hexagonal BaIrGa2 (10-10) in No. 194, 11.1 Å thick film / HSE06 (remark: doubtful: it includes the strain energy of another functional's geometry) / surface energy 1.0 J m-2
Pt3Ni5 in P4/mmm, (110) surface, 7.5 Å film / MACE-MPA-0 (machine-learned potential) / surface energy 2.1 J m-2
orthorhombic YZn4Ga2 (100) in No. 65, 10.1 Å thick film / r2SCAN / surface energy 1.2 J m-2
orthorhombic cadmium selenate (CdSeO4) in No. 31, (100) facet, 6.6 Å thick film / PBEsol / surface energy 0.3 J m-2